## V2Sn2S3Se5 (P3m1), ferromagnetic (10-10) sheets with alternating magnetization
r2SCAN+D3(BJ) results
net magnetic moment μ: 0.00 Bohr magnetons per atom

## LaPd2Zn2 (I4/mmm)
DFT-PBEsol results
cell volume per atom: 18.9 Å^3/atom